DFT results

Calculations on trigonal TaReS3Se (space group P3m1, #156) with LDA yield an enthalpy of formation of -0.9 eV/atom. Calculations on orthorhombic Cu3In3Sb2 (space group Pmm2, #25) with TPSS (remark: doubtful: it includes the strain energy of another functional's geometry) yield an enthalpy of formation of 0.1 eV/atom. Calculations on tetragonal Na2Hf2O5 (space group P4/mmm, #123) with PBE yield an enthalpy of formation of -2.8 eV/atom. Calculations on orthorhombic WMoSiN (space group Pmm2, #25) with revPBE yield an enthalpy of formation of -0.1 eV/atom. With PBE, we obtain for tetragonal aluminum orthotantalate (space group I-4m2, #119) (remark: doubtful: it includes the strain energy of another functional's geometry) an enthalpy of formation of -2.8 eV/atom. Calculations on Au3Cu3Sn2 (space group P-6m2) with MACE-MPA-0 (machine-learned potential) yield an enthalpy of formation of 0.0 eV/atom. When Ta2Al3 (phase not stated) is measured, the formation enthalpy is -94.6 kJ/mol, or -0.196 eV/atom (298 K, Knudsen effusion mass spectrometry). Calculations on tetragonal Ta2Al3 (space group P4/m, #83) with PBEsol yield an enthalpy of formation of -0.2 eV/atom. With PBEsol, we obtain for orthorhombic ZrHf3Si4 (space group Cmc2_1, #36) an enthalpy of formation of -0.9 eV/atom. Calculations on monoclinic Ce3TiO8 (space group C2/m, #12) with MACE-MPA-0+D3(BJ) (machine-learned potential) yield an enthalpy of formation of -3.4 eV/atom. In experiments on AuCl (I41/amd), the formation enthalpy is -34.7 kJ/mol (298.15 K). Calculations on tetragonal aurous chloride (space group I4/mmm, #139) with r2SCAN+D3(BJ) yield an enthalpy of formation of 0.0 eV/atom. With PBE, we obtain for tetragonal lead(II) zirconate (space group P4mm, #99) (remark: doubtful: it includes the strain energy of another functional's geometry) an enthalpy of formation of -2.5 eV/atom. Calculations on rhombohedral TiBiSc2O6 (space group R3, #146) with PBE (remark: doubtful: it includes the strain energy of another functional's geometry) yield an enthalpy of formation of -2.7 eV/atom. Calculations on tetragonal Tl2Ge2Cl3Br3 (space group P-4m2, #115) with LDA (remark: doubtful: it includes the strain energy of another functional's geometry) yield an enthalpy of formation of -0.9 eV/atom. Calculations on MnP-type nickel monogermanide with MACE-MPA-0 (machine-learned potential) yield an enthalpy of formation of -0.3 eV/atom. Calculations on Mn3CoN (space group R3m) with PBEsol (remark: doubtful: it includes the strain energy of another functional's geometry) yield an enthalpy of formation of 0.2 eV/atom. Calculations on monoclinic Ti4Ir7Co (space group C2/m, #12) with PBEsol yield an enthalpy of formation of -0.4 eV/atom. With rev-vdW-DF2, we obtain for monoclinic SnPb3Se3Te (space group Pm, #6) an enthalpy of formation of -0.5 eV/atom. Calculations on Mo2SSeTe2 (space group P-6m2) (P-6m2 order with 14% unlike pairs) with LDA yield an enthalpy of formation of -0.6 eV/atom. Measurements on Ta2O5 (phase not stated) find a formation enthalpy of -489 kcal/mol (298 K). Calculations on orthorhombic ditantalum pentoxide (space group Pmm2, #25) with PBEsol (remark: doubtful: it includes the strain energy of another functional's geometry) yield an enthalpy of formation of -2.9 eV/atom. When V3Ge (cubic, Pm-3n) is measured, the formation enthalpy is -141.2 kJ/mol (298 K). Calculations on hexagonal V3Ge (space group P6_3/mmc, #194) with PBEsol yield an enthalpy of formation of -0.2 eV/atom. Calculations on Ba2CuMoSe6 (space group I4/m) with PBEsol yield an enthalpy of formation of -0.9 eV/atom. Calculations on tetragonal Fe2CoNi2 (space group I4mm, #107) with PBEsol (remark: doubtful) yield an enthalpy of formation of 0.0 eV/atom. Calculations on orthorhombic Sr3NAs (space group Pnma, #62) with PBEsol yield an enthalpy of formation of -1.0 eV/atom. Calculations on trigonal AuCu9Sn2 (space group P3m1, #156) with SevenNet-l3i5 (machine-learned potential) yield an enthalpy of formation of 0.2 eV/atom. With rVV10, we obtain for hexagonal SnMgSe2 (space group P-6m2, #187) an enthalpy of formation of -0.6 eV/atom. Calculations on monoclinic Co2WReO8 (space group P2, #3) with r2SCAN+rVV10 (remark: doubtful: it includes the strain energy of another functional's geometry) yield an enthalpy of formation of -1.8 eV/atom. Calculations on hexagonal NbMo2CN2 (space group P-6m2, #187) with PET-OMat-S (machine-learned potential) yield an enthalpy of formation of -0.6 eV/atom. Calculations on Ti2CS (space group P63/mmc) with r²SCAN yield an enthalpy of formation of -1.5 eV/atom. Calculations on orthorhombic zinc germanium dinitride with LDA yield an enthalpy of formation of -0.7 eV/atom. With MACE-MPA-0 (machine-learned potential), we obtain for TiSn3S4Te4 (space group C2/m) an enthalpy of formation of -0.4 eV/atom. With PBEsol, we obtain for monoclinic Zr6CP5 (space group C2/m, #12) an enthalpy of formation of -1.3 eV/atom. With LDA, we obtain for orthorhombic PdSeS (space group Pca2_1, #29) (remark: doubtful: it includes the strain energy of another functional's geometry) an enthalpy of formation of -0.3 eV/atom.